At the RPBE//rev-vdW-DF2 level, the reaction CH3CH2CH2CH2* → CH3CH2CH2CH* + H* on Al-terminated Ni2Al3(10-11) (remark: not checked against measurements) shows an energy of reaction with all species adsorbed separately of -0.08 eV.

According to r2SCAN meta-GGA, Al on Si's site next to interstitial Cr in diamond cubic Si (Fd-3m) (charge +1, Cs but nearly C3v symmetry, atom: the defect's Al, with 4 Si and 1 Cr as neighbours) (remark: a nearby empty level may soften the modes too much) has a single-atom spring constant k_max along the stiffest direction with all other atoms clamped of 19.1 eV/Å², a second-largest eigenvalue of the single-atom Hessian (all other atoms frozen) of 7.18 eV/Å² and an on-site force constant along the softest direction (all other atoms fixed) of 4.83 eV/Å².

At the HSE06 on r2SCAN geometries level, an extra Ni atom in H-free amorphous silicon oxycarbide with 9% C (net charge -1, Fermi energy at midgap, cell average over ground-state sites) (remark: not checked against measurements; the glass is a bond-switching model) shows a solution energy relative to a free nickel atom of -0.85 eV.

At the r2SCAN+rVV10 level, an isolated TiO2(101) slab of 6 cation layers cleaved from bulk anatase (I41/amd) (2×1 lateral cell (39 Å²), no adsorbates, 1 substitutional La at Ti sites and 1 H_i, dopants in cation layer 1 from the surface) (remark: not checked against measurements) shows a mean change on doping in the bond vectors of cation layer 1, counted from the face near the dopants of 0.37 Å, a mean change on doping in the bond vectors of cation layer 2, counted from the face near the dopants of 0.10 Å, a mean change on doping in the bond vectors of cation layer 3, counted from the face near the dopants of 0.04 Å, a mean change on doping in the bond vectors of cation layer 4, counted from the face near the dopants of 0.02 Å, a mean change on doping in the bond vectors of cation layer 5, counted from the face near the dopants of 0.01 Å and a mean change on doping in the bond vectors of cation layer 6, counted from the face near the dopants of 0.01 Å.

According to ωB97X-D3(BJ), an intermediate of the gas-phase protolysis TaI5 + (CH3)2NNH2 → Ta(CH3N(CH3)NH)I4 + HI (singlet, whose only reacting bonds are the old H-N and the new Ta-N) has a Ta–I distance (bond broken in the reaction) of 4.87 Å, a MBO(Ta–I) for the bond broken during the reaction of 0.06, a H–N distance (bond broken in the reaction) of 1.10 Å, a MBO(H–N) for the bond broken during the reaction of 0.66, a r(Ta–N) for the bond made in the reaction of 2.17 Å and a Mayer bond order for the tantalum–nitrogen bond established in the course of the reaction of 1.15.

According to PBEsol ΔSCF on r2SCAN+rVV10 geometries, a C atom (in CF2; bonded to 2 F, and to F and Si of the surface) of reacted CF2 (turned into CF3 (with F from the slab, on Si)) on α-cristobalite-type SiO2(101) with a surface fluorine concentration of 4.9 × 10¹⁸ atoms m⁻² (adsorbate coverage of 0.61 per nm²) (remark: its lab check passed, but had no case like this; other products may be lower) has a C 1s core-level binding energy (CLBE, from the surface's pre-adsorption vacuum level, aligned to one measured peak) of 297.43 eV.

At the r2SCAN with HSE06 band edges level, a B atom occupying an In lattice site in InAl3As4 (P-43m) (alloy with an ordered atomic arrangement) shows a stable dopant charge state q (the only one) of 0.00 e.

According to r2SCAN on r2SCAN+rVV10 geometries, one Ne atom in Zr2Al2O7 (amorphous) (remark: not checked against measurements; a learned potential made the glass) has an insertion energy at the most favorable site (from the gas phase, negative when bound, median across 5 cells) of 0.43 eV.

At the rev-vdW-DF2 level, the decomposition of chemisorbed or physisorbed HfNBr3 to surface-bound HfNBr2 and Br on Hf/N-terminated HfN(100) (remark: this method puts whole depositions too far uphill) shows an energy of reaction with all species adsorbed separately of 0.30 eV.

According to HSE06 hybrid DFT, a W atom occupying a Hf lattice site paired with H in an interstitial position in baddeleyite-type hafnia (spin state with total moment 2 μB for defect charge +1 and 1 μB for defect charge 0, metastable form of the defect at charge +1) has a configuration-coordinate difference ΔQ between the q = +1 and q = 0 equilibrium geometries of 4.53 amu^½ Å and a maximum ionic displacement between the +1 and 0 charge states of 1.17 Å.

At the r2SCAN+rVV10 level, a C atom (bonded to H, C and 2 Co, and to 3 Mo of the surface) of intact adsorbed dicobalt hexacarbonyl tert-butylacetylene on clean Mo(110) (adsorbate coverage of 0.65 per nm²) (remark: partly dissociated, with a bond stretched by over 18%) shows a bonded C–H distance of 1.21 Å, a C–C bond length of 1.43 Å, a smallest bonded C–Co distance of 2.06 Å, a maximum C–Co bond length of 2.27 Å, a shortest C(adsorbate)–Mo(surface) bond length of 2.22 Å and a d_max(C–Mo) to the surface of 2.55 Å.

According to r2SCAN+rVV10//rev-vdW-DF2, the reaction Ru(CH2CHCHCH2)(PhEt)* → Ru(CH2CHCHCH)(PhEt)* + H* on Ru(10-15) precovered with 5.9 NH per nm² (1.69 nm² cell, PhEt: ethylbenzene) (remark: the same calculation in rev-vdW-DF2 missed its lab check on clean surfaces' barriers; the layer rearranges into a higher form than its reference, and a lower one may exist; the search may have missed a lower arrangement of the layer) has an energy barrier for the surface reaction from the adsorbed initial state of 0.74 eV and an apparent activation energy relative to the gas-phase reactant of -2.48 eV.

At the optB86b-vdW on r2SCAN geometries level, Ir on C's site in NbC (Fm-3m) (rich limits set by the pure elements or spontaneous vacancies, ignoring other compounds) (remark: not checked against measurements) shows a dissolution energy of Ir from bulk Ir (Nb-rich) of 4.16 eV and a dissolution energy of Ir from bulk Ir (C-rich) of 4.29 eV.

At the HSE06 on r2SCAN geometries level, amorphous Ga2O3 with one added In atom (net charge +1, Fermi energy at midgap, cell average over ground-state sites) (remark: not checked against measurements; a learned potential made the glass; charge or spin leaves the guest in some cells; an electronic state is unsure) shows a solution energy relative to a free indium atom of -2.90 eV.

According to r2SCAN+rVV10//rev-vdW-DF2, the reaction Ti(N(CH3)2)2Cl2* + SiCl3* → Ti(N(CH3)2)2Cl* + SiCl4* on Si/Ti-terminated C54-TiSi2(131) (axes a < b < c) (remark: this method puts whole depositions too far uphill) has an energy of reaction with all species adsorbed separately of 1.50 eV.

According to ωB97M-V//ωB97X-D3(BJ), the gas-phase protolysis Sn(CH3)4 + CH3CH2OH → Sn(CH3CH2O)(CH3)3 + CH4 (remark: this method missed its lab check on activation energies) has an activation enthalpy ΔH‡ at 298 K for the singlet pathway from isolated reactants of 130.5 kJ/mol.